DFT results

Calculations on V2Cr2O3F9 (C2) with PBE+U yield a lattice constant a of 9.394 Å, a lattice constant b of 5.179 Å, a lattice constant c of 8.907 Å and a β of the conventional cell of 107.9 °.
With PBE+U, we obtain for MnCoGeO4 (C2/m) a lattice constant a of 10.54 Å, a lattice constant b of 12.21 Å, a lattice constant c of 5.960 Å and a β of the conventional cell of 124.4 °.
Calculations on KAlSTe (Pmm2) with r²SCAN yield a lattice constant a of 3.895 Å, a lattice constant b of 4.246 Å, a lattice constant c of 7.777 Å, a density of 2.914 g/cm³, a mean distance to the nearest neighbour of 2.585 Å and a shortest distance from K to its first shell of neighbours of 3.067 Å.
Calculations on InGaSeTe (P-6m2) (-0.5% biaxial strain in the (0001) plane) with PBE+D3(BJ) yield a lattice constant a of 4.024 Å, a lattice constant c of 16.77 Å, a density of 5.525 g/cm³, a mean distance to the nearest neighbour of 2.643 Å, a shortest distance from Se to its first shell of neighbours of 2.555 Å and a longest distance from Se to its first shell of neighbours of 2.555 Å.